DFT results

1. tetragonal Ba₈SSb₅ (I-4): r2SCAN+rVV10 elastic constant C16 -3.1 GPa
2. monoclinic C₇H₁₀N₂ (P2₁/c): r2SCAN+rVV10 elastic constant C11 20.9 GPa, elastic constant C12 6.6 GPa, elastic constant C13 7.4 GPa, elastic constant C22 17.4 GPa, elastic constant C23 12.1 GPa, elastic constant C33 15.8 GPa
3. RhPd2Pt9 (P4/mmm): r2SCAN meta-GGA elastic constant C11 307 GPa, elastic constant C12 220 GPa, elastic constant C13 214 GPa, elastic constant C33 308 GPa, elastic constant C44 89.6 GPa, elastic constant C66 98.2 GPa
4. triclinic C₁₀H₁₅CaNO₉P₂ (P-1): r2SCAN+rVV10 elastic constant C11 60.1 GPa, elastic constant C12 12.5 GPa, elastic constant C13 37.5 GPa, elastic constant C22 45.3 GPa, elastic constant C23 10.8 GPa, elastic constant C33 70.2 GPa
5. monoclinic AuPdZn (Cm): r2SCAN meta-GGA elastic constant C44 66.1 GPa, elastic constant C55 38.7 GPa, elastic constant C66 60.5 GPa, elastic constant C15 9.2 GPa, elastic constant C25 4.2 GPa, elastic constant C35 -15.2 GPa
6. tetragonal GeIn₄Sb₂Te (I-42m): r2SCAN+rVV10 elastic constant C11 63.8 GPa, elastic constant C12 36.5 GPa, elastic constant C13 35.8 GPa, elastic constant C33 65.2 GPa, elastic constant C44 28.3 GPa, elastic constant C66 28.8 GPa
7. monoclinic Bi₂InPt₂ (P2₁/m): r2SCAN meta-GGA elastic constant C11 86.7 GPa, elastic constant C12 54.0 GPa, elastic constant C13 68.3 GPa, elastic constant C22 81.1 GPa, elastic constant C23 60.4 GPa, elastic constant C33 97.6 GPa
8. fergusonite NbO₄Y (C2/c): r2SCAN meta-GGA elastic constant C46 -0.4 GPa
9. tetragonal NdPt₂Si₂ (P4/nmm): r2SCAN meta-GGA elastic constant C11 250 GPa, elastic constant C12 86.1 GPa, elastic constant C13 135 GPa, elastic constant C33 243 GPa, elastic constant C44 79.0 GPa, elastic constant C66 23.3 GPa
10. LaAl3Ge2 (P63/mmc): r2SCAN meta-GGA elastic constant C11 113 GPa, elastic constant C12 77.5 GPa, elastic constant C13 32.0 GPa, elastic constant C33 153 GPa, elastic constant C44 44.6 GPa
11. orthorhombic Ga₂PdYb (Cmcm): r2SCAN meta-GGA elastic constant C11 160 GPa, elastic constant C12 66.6 GPa, elastic constant C13 82.0 GPa, elastic constant C22 135 GPa, elastic constant C23 58.7 GPa, elastic constant C33 117 GPa
12. In3Se2S2 (C2/m): r2SCAN+rVV10 elastic constant C46 13.3 GPa
13. monoclinic AuY₅ (C2/m): r2SCAN meta-GGA elastic constant C11 88.6 GPa, elastic constant C12 28.5 GPa, elastic constant C13 22.7 GPa, elastic constant C22 97.8 GPa, elastic constant C23 31.8 GPa, elastic constant C33 68.0 GPa
14. orthorhombic Al₄FeZr (Pmma): r2SCAN meta-GGA elastic constant C11 158 GPa, elastic constant C12 80.5 GPa, elastic constant C13 76.5 GPa, elastic constant C22 210 GPa, elastic constant C23 58.9 GPa, elastic constant C33 227 GPa
15. monoclinic Cs₃GeSe₃ (C2/c): r2SCAN+rVV10 elastic constant C11 34.7 GPa, elastic constant C12 10.1 GPa, elastic constant C13 10.5 GPa, elastic constant C22 27.6 GPa, elastic constant C23 4.4 GPa, elastic constant C33 26.4 GPa
16. WNi9Al2 (P4/mmm): r2SCAN meta-GGA elastic constant C11 319 GPa, elastic constant C12 171 GPa, elastic constant C13 180 GPa, elastic constant C33 297 GPa, elastic constant C44 154 GPa, elastic constant C66 150 GPa
17. monoclinic NiO₈Re₂ (C2/m): r2SCAN+U+rVV10 elastic constant C46 -16.7 GPa
18. YPt9Sb2 (P4/mmm): r2SCAN meta-GGA elastic constant C11 257 GPa, elastic constant C12 167 GPa, elastic constant C13 176 GPa, elastic constant C33 253 GPa, elastic constant C44 58.1 GPa, elastic constant C66 34.3 GPa
19. monoclinic NiSbTi₂ (P2₁/m): r2SCAN meta-GGA elastic constant C11 234 GPa, elastic constant C12 81.7 GPa, elastic constant C13 86.7 GPa, elastic constant C22 199 GPa, elastic constant C23 124 GPa, elastic constant C33 162 GPa
20. orthorhombic BaO₃ (Aea2): r2SCAN meta-GGA elastic constant C11 69.3 GPa, elastic constant C12 60.6 GPa, elastic constant C13 26.3 GPa, elastic constant C22 112 GPa, elastic constant C23 44.8 GPa, elastic constant C33 77.0 GPa
21. hexagonal Mg₃N₂ (P6₃/mmc): r2SCAN meta-GGA elastic constant C11 223 GPa, elastic constant C12 93.2 GPa, elastic constant C13 50.0 GPa, elastic constant C33 220 GPa, elastic constant C44 90.8 GPa
22. orthorhombic As₃Rb₅Si (Pnma): r2SCAN+rVV10 elastic constant C11 37.0 GPa, elastic constant C12 12.5 GPa, elastic constant C13 8.8 GPa, elastic constant C22 35.5 GPa, elastic constant C23 15.1 GPa, elastic constant C33 29.4 GPa
23. orthorhombic AgRh₅Zn₆ (Immm): r2SCAN meta-GGA elastic constant C11 295 GPa, elastic constant C12 149 GPa, elastic constant C13 95.5 GPa, elastic constant C22 236 GPa, elastic constant C23 150 GPa, elastic constant C33 295 GPa
24. YCu2InO4 (P-3m1): r2SCAN meta-GGA elastic constant C11 185 GPa, elastic constant C12 75.4 GPa, elastic constant C13 100 GPa, elastic constant C33 312 GPa, elastic constant C44 15.5 GPa, elastic constant C14 -1.8 GPa
25. rhombohedral Mg₂NbO₆V (R3): r2SCAN+U elastic constant C11 319 GPa, elastic constant C12 137 GPa, elastic constant C13 113 GPa, elastic constant C33 296 GPa, elastic constant C44 62.1 GPa, elastic constant C14 8.8 GPa
26. trigonal CrO₆PrTe (P-31c): r2SCAN+U elastic constant C11 272 GPa, elastic constant C12 127 GPa, elastic constant C13 101 GPa, elastic constant C33 192 GPa, elastic constant C44 76.1 GPa, elastic constant C15 28.6 GPa
27. orthorhombic Pt₂Rh (Immm): r2SCAN meta-GGA elastic constant C11 404 GPa, elastic constant C12 201 GPa, elastic constant C13 139 GPa, elastic constant C22 331 GPa, elastic constant C23 199 GPa, elastic constant C33 400 GPa
28. monoclinic CrMn₄Te₈ (C2/m): r2SCAN+rVV10 elastic constant C44 27.9 GPa, elastic constant C55 24.8 GPa, elastic constant C66 26.2 GPa, elastic constant C15 -4.6 GPa, elastic constant C25 -4.6 GPa, elastic constant C35 0.8 GPa
29. tetragonal InMgO₄V (P4₁): r2SCAN+U elastic constant C16 -1.1 GPa
30. monoclinic Ga₄S₇Sn (Pc): r2SCAN meta-GGA elastic constant C44 19.8 GPa, elastic constant C55 12.9 GPa, elastic constant C66 16.6 GPa, elastic constant C15 -0.1 GPa, elastic constant C25 -0.9 GPa, elastic constant C35 -5.1 GPa
31. monoclinic Bi₄La₂ScY (P2/m): r2SCAN+rVV10 elastic constant C46 18.0 GPa
32. Bi(TeO3)F (Pca21): r2SCAN meta-GGA elastic constant C11 96.3 GPa, elastic constant C12 39.2 GPa, elastic constant C13 38.9 GPa, elastic constant C22 125 GPa, elastic constant C23 24.9 GPa, elastic constant C33 113 GPa